Computed values

With r2SCAN+rVV10, we obtain for a surface Ru atom (bonded to 2 H and 9 Ru, and to C of the adsorbate; 0.1 Å above the adsorbate-free surface's top heavy atom) beside intact adsorbed CF2 on 1 ML H(fcc)/Ru(0001) (areal coverage of 0.99 per square nanometer) (remark: at best metastable, as a reacted form is lower; a bond of the surface opens) a shortest Ru–H bond length of 1.81 Å, a longest Ru-H bond distance of 1.83 Å, a d_min(Ru–Ru) of 2.64 Å, a longest Ru–Ru bond of 2.78 Å and a d(Ru–C_ads) of 2.05 Å.